Relaxed structures from a DFT study of gaseous Ge(NH2)(dmamp); name: amido(1-dimethylamino-2-methyl-2-propoxo)germanium

They can include metastable forms and fragments. An ion may have rearranged or come apart. Learned potentials proposed many of the starting structures.

The neutral form of Ge(NH2)(dmamp) (6 C, 1 Ge, 16 H, 2 N and 1 O atoms, singlet), relaxed in ωB97X-D3(BJ):
26
pbc="F F F"
Ge 1.132 -0.189 -1.722
N -0.117 -0.774 -2.962
H -0.619 -1.626 -2.753
H 0.106 -0.706 -3.944
O 0.671 -1.487 -0.489
C 0.398 -1.025 0.813
C 1.689 -0.571 1.514
C -0.231 -2.172 1.608
C -0.651 0.106 0.675
N -0.304 1.04 -0.415
C -1.481 1.444 -1.192
C 0.41 2.231 0.06
H 2.245 0.16 0.908
H 1.485 -0.131 2.504
H 2.347 -1.442 1.648
H -0.514 -1.852 2.624
H 0.487 -3.002 1.69
H -1.127 -2.546 1.089
H -0.801 0.651 1.623
H -1.603 -0.372 0.406
H -1.161 2.089 -2.023
H -1.955 0.557 -1.628
H -2.202 1.996 -0.562
H 0.76 2.814 -0.804
H -0.248 2.865 0.683
H 1.286 1.941 0.651

The cation of Ge(NH2)(dmamp) (6 C, 1 Ge, 16 H, 2 N and 1 O atoms, charge +1, doublet), relaxed in ωB97X-D3(BJ):
26
pbc="F F F"
Ge 0.47 -0.146 -1.785
N 1.19 1.285 -2.635
H 1.93 1.112 -3.306
H 0.497 1.914 -3.032
O -1.142 0.317 -1.253
C -1.414 -0.027 0.124
C -1.857 -1.488 0.198
C -2.524 0.899 0.612
C -0.119 0.285 0.911
N 1.114 -0.149 0.169
C 2.224 0.827 0.363
C 1.577 -1.503 0.584
H -1.126 -2.17 -0.265
H -2.019 -1.803 1.24
H -2.801 -1.609 -0.351
H -2.736 0.719 1.677
H -3.443 0.712 0.039
H -2.238 1.953 0.479
H -0.121 -0.178 1.909
H -0.048 1.373 1.03
H 3.103 0.493 -0.205
H 1.917 1.813 -0.003
H 2.478 0.878 1.432
H 2.425 -1.806 -0.044
H 1.897 -1.469 1.636
H 0.768 -2.232 0.475

The anion of Ge(NH2)(dmamp) (6 C, 1 Ge, 16 H, 2 N and 1 O atoms, charge -1, doublet), relaxed in ωB97X-D3(BJ):
26
pbc="F F F"
Ge 1.286 -2.344 -1.8
N -0.041 -2.648 -3.17
H 0.041 -1.949 -3.902
H -0.964 -2.52 -2.763
O 0.115 -1.164 -0.829
C 0.303 -0.818 0.517
C 1.771 -0.491 0.836
C -0.17 -1.981 1.41
C -0.588 0.404 0.841
N -0.133 1.692 0.322
C -0.195 1.778 -1.131
C -0.87 2.781 0.928
H 2.145 0.287 0.155
H 1.882 -0.128 1.873
H 2.392 -1.392 0.706
H -0.008 -1.779 2.484
H 0.38 -2.892 1.126
H -1.244 -2.17 1.24
H -0.643 0.507 1.939
H -1.614 0.168 0.477
H 0.246 2.735 -1.458
H 0.351 0.941 -1.581
H -1.244 1.73 -1.505
H -0.484 3.747 0.561
H -1.962 2.745 0.701
H -0.752 2.76 2.024
